HfMoSeTe$_{3}$ (P$\bar{6}$m2) by LAK → density of states within about 0.4 eV of the Fermi level 0.317 states/eV per atom